{"compound": "(In, Ta) co-doped SrZrO₃ perovskite (1 In and 1 Ta on Zr sites per 8 f.u.)", "system": "lowest-energy arrangement identified, zero stress, space group P1̄", "method": "r2SCAN+rVV10", "remark": "not checked against measurements", "average In bond length [Å]": 2.147, "shortest In bond length [Å]": 2.118, "effective number of neighbours coordinating indium": 5.9, "max. In displacement from ideal site [Å]": 0.00, "max. O displacement from ideal site [Å]": 0.46}